DFT results

amorphous gallium-zinc oxide (1:1 Ga:Zn), O atom (bonded to 1 Ga and 3 Zn at 1.82 to 2.11 Å), sample 5, generated by quenching, no defect introduced by LAK on r²SCAN geometries (remark: such values missed their lab check; a learned potential made the glass) => ¹⁷O quadrupolar coupling constant C_Q -2.48 MHz
amorphous In-Ga-Zn-O (In:Ga:Zn = 2:3:1), O atom (bonded to 1 In and 2 Ga; 2.94 Å from the defect) at an O vacancy holding one H (charge -1; as H on metal; the missing O was bonded to 3 In; nearest metals In at 1.8 Å, In at 2.3 Å, In at 2.5 Å, Zn at 2.9 Å and Ga at 3.0 Å) by HSE06 on r²SCAN geometries (remark: such values missed their lab check; a learned potential made the glass; metals trap two of the electrons, and in HSE06 such forms are almost never as stable as charge +1) => ¹⁷O quadrupolar coupling constant C_Q 6.19 MHz
amorphous indium-zinc oxide (2:1 In:Zn), O atom (bonded to 3 In at 2.11 to 2.13 Å), sample 8, generated by quenching, no defect introduced by r²SCAN with semicore states (remark: such values missed their lab check; a learned potential made the glass) => ¹⁷O quadrupolar coupling constant C_Q 3.09 MHz
amorphous indium-gallium oxide (2:1 In:Ga), O atom (bonded to 3 In and 1 Ga at 1.91 to 2.63 Å), sample 8, generated by quenching, no defect introduced by LAK on r²SCAN geometries (remark: such values missed their lab check; a learned potential made the glass) => ¹⁷O quadrupolar coupling constant C_Q 3.36 MHz
amorphous gallium-zinc oxide (5:1 Ga:Zn), O atom (bonded to 2 Ga and 1 Zn; 3.07 Å from the defect) at interstitial H (charge -1; as a hydroxyl; nearest metals Ga at 2.4 Å, Ga at 2.5 Å, Ga at 2.5 Å, Ga at 2.6 Å and Zn at 2.6 Å) by DFT-r2SCAN (remark: such values missed their lab check; a learned potential made the glass; metals trap two of the electrons; includes a lasting rearrangement of the glass) => ¹⁷O quadrupolar coupling constant C_Q 4.96 MHz, η_Q 0.46
amorphous Ga-Zn oxide (Ga:Zn = 1:2), O atom (bonded to 1 Ga and 3 Zn; 3.44 Å from the defect) at an O vacancy holding one H (charge +1; as H on metal; the missing O was bonded to 4 Zn; nearest metals Zn at 1.7 Å, Zn at 2.0 Å, Zn at 2.2 Å, Zn at 2.7 Å and Zn at 3.2 Å) by HSE06 on r²SCAN geometries (remark: such values missed their lab check; a learned potential made the glass) => ¹⁷O quadrupolar coupling constant C_Q 2.54 MHz
amorphous In-Ga-Zn-O (In:Ga:Zn = 3:2:1), O atom (bonded to 1 Ga and 2 Zn; 3.80 Å from the defect) at an O vacancy (charge 0; the missing O was bonded to 2 In and 1 Ga; nearest metals In at 1.7 Å, In at 1.9 Å, Ga at 2.6 Å, Ga at 3.1 Å and Ga at 3.4 Å) by LAK on r²SCAN geometries (remark: such values missed their lab check; a learned potential made the glass) => ¹⁷O quadrupolar coupling constant C_Q 5.07 MHz
amorphous indium-gallium oxide (1:2 In:Ga), O atom (bonded to 3 In and 1 Ga; 2.88 Å from the defect) at an O vacancy (charge +2; the missing O was bonded to 2 Ga; nearest metals Ga at 2.2 Å, Ga at 2.7 Å, Ga at 2.9 Å, In at 3.4 Å and In at 3.5 Å) by LAK on r²SCAN geometries (remark: such values missed their lab check; a learned potential made the glass) => ¹⁷O quadrupolar coupling constant C_Q 2.45 MHz
underdense amorphous InGaZnO4 of density 4.75 g/cm³, O atom (bonded to 1 In and 3 Zn; 3.15 Å from the defect) at two interstitial H from a split H2 (charge 0; as one H on metal and a hydroxyl; the metals nearest to either H are Zn at 1.9 Å, In at 1.9 Å, Ga at 2.4 Å, In at 2.5 Å and Zn at 3.2 Å) by LAK on r²SCAN geometries (remark: such values missed their lab check; a learned potential made the glass) => ¹⁷O quadrupolar coupling constant C_Q 1.54 MHz
amorphous indium-zinc oxide (5:1 In:Zn), O atom (bonded to 3 In and 1 Zn at 1.98 to 2.39 Å), sample 3, generated by quenching, no defect introduced by LAK on r²SCAN geometries (remark: such values missed their lab check; a learned potential made the glass) => ¹⁷O quadrupolar coupling constant C_Q 1.47 MHz
amorphous In-Ga-Zn-O (In:Ga:Zn = 1:2:1), O atom (bonded to 1 In and 2 Ga; 3.06 Å from the defect) at an O vacancy holding two H (charge +2; as one H on metal and a hydroxyl; the missing O was bonded to 2 Ga and 1 Zn; nearest metals Ga at 1.6 Å, Zn at 2.7 Å, Ga at 2.8 Å, Ga at 2.8 Å and Ga at 3.1 Å) by DFT-r2SCAN (remark: such values missed their lab check; a learned potential made the glass) => ¹⁷O quadrupolar coupling constant C_Q 4.78 MHz, η_Q 0.86
amorphous In-Ga-Zn oxide (In:Ga:Zn = 10:1:1), O atom (bonded to 4 In; 2.92 Å from the defect) at an O vacancy (charge +2; the missing O was bonded to 4 In; nearest metals In at 2.2 Å, In at 2.4 Å, In at 2.7 Å, In at 2.8 Å and In at 3.5 Å) by HSE06 on r²SCAN geometries (remark: such values missed their lab check; a learned potential made the glass; the sign means little, as η is near 1) => ¹⁷O quadrupolar coupling constant C_Q 2.43 MHz
amorphous Ga-Zn oxide (Ga:Zn = 2:1), O atom (bonded to 3 Ga; 3.18 Å from the defect) at an O vacancy (charge 0; the missing O was bonded to 2 Ga and 1 Zn; nearest metals Ga at 1.5 Å, Ga at 1.5 Å, Zn at 2.3 Å, Ga at 2.9 Å and Ga at 3.3 Å) by LAK on r²SCAN geometries (remark: such values missed their lab check; a learned potential made the glass) => ¹⁷O quadrupolar coupling constant C_Q 4.63 MHz
amorphous indium-zinc oxide (1:5 In:Zn), O atom (bonded to 1 In and 3 Zn; 3.98 Å from the defect) at interstitial H (charge +1; as a hydroxyl; nearest metals Zn at 2.4 Å, Zn at 2.4 Å, Zn at 2.5 Å, Zn at 2.6 Å and Zn at 2.7 Å) by LAK on r²SCAN geometries (remark: such values missed their lab check; a learned potential made the glass; includes a lasting rearrangement of the glass) => ¹⁷O quadrupolar coupling constant C_Q -2.85 MHz
amorphous indium-zinc oxide (1:2 In:Zn), O atom (bonded to 1 In and 3 Zn; 2.72 Å from the defect) at an O vacancy holding one H (charge +1; as H on metal; the missing O was bonded to 1 In and 3 Zn; nearest metals Zn at 1.7 Å, In at 1.9 Å, Zn at 2.2 Å, Zn at 2.7 Å and In at 3.3 Å) by DFT-r2SCAN (remark: such values missed their lab check; a learned potential made the glass) => ¹⁷O quadrupolar coupling constant C_Q -3.57 MHz, η_Q 0.85
amorphous In-Ga-Zn-O (In:Ga:Zn = 3:1:1), O atom (bonded to 2 In and 2 Ga at 1.99 to 2.32 Å), sample 8, generated by quenching, no defect introduced by r²SCAN with semicore states (remark: such values missed their lab check; a learned potential made the glass) => ¹⁷O quadrupolar coupling constant C_Q -2.41 MHz